Computed values

Task: estimate the HSE06 result for hexagonal MoHfP in #189.
Answer: heat of formation -1.08 eV per atom

Task: estimate the MACE-MPA-0 (machine-learned potential) result for ZrNiCuAl in F-43m.
Answer: bulk modulus B 144 GPa

Q: What does PBE0-1/3 give for tetragonal Cl1 F1 Hg1 Tl2 in I-4m2, #119?
A: The calculated bandgap energy is 3.46 eV.

Task: estimate the AM05 result for orthorhombic Rh<sub>2</sub>W in #63.
Answer: atomic volume 14.1 Å³/atom